We ran r2SCAN+rVV10 on antipolar orthorhombic (Pbca) Hf0.5Zr0.5O2 with Gd on 12.5% of the cation sites and compensating vacancies on 3.12% of the O sites (clamped to the polar phase's (111) plane at 0% biaxial strain, in its own lowest orientation, one quasi-random Hf14Zr14Gd4O62 cell) and found that its average Bader charge of Gd is 2.21 e, its average Bader charge of Hf is 2.72 e, its average Bader charge of Zr is 2.68 e and its average Bader charge of O is -1.36 e.